First-principles data

MoN (space group Pnma), P trapped at a vacancy of N, P next to 6 Mo and 6 N; r²SCAN; minimum P-Mo distance: 2.29 Å; minimum P-N distance: 2.89 Å; P–vacancy distance (vacancy on the nearest ideal N site): 0.02 Å